DFT results

According to r²SCAN, In₃AuSr₂ (Cm) has a density of states within about 0.2 eV of the Fermi level of 0.457 states/eV per atom.